Computed values

compound  case  functional  remark  d(Co–O) of the new bond in the product [Å]
wz-CoO(0001) with 5.7 bridging OH nm⁻², as a model of the native oxide on cobalt  reaction OH* + BuPO3H2 → O2P(OH)Bu* + H2O (BuPO3H2 = butylphosphonic acid), 1.40 nm² supercell  r2SCAN+rVV10  -  2.17
Cu₂O(100) slab with 5.6 bridge-bonded OH per nm² (native Cu oxide model)  reaction O-H* + CoCp(CO)2 → O-Co(CO)2* + CpH (CoCp(CO)2 = dicarbonyl(cyclopentadienyl)cobalt), 1.43 nm² supercell  r2SCAN+rVV10  a structure isn't fully relaxed  1.74